First-principles data

Co2Zn2SnSi (Amm2)
functional: r²SCAN
D(E) averaged from about 0.4 eV below to about 0.4 eV above E_F: 0.563 states/eV per atom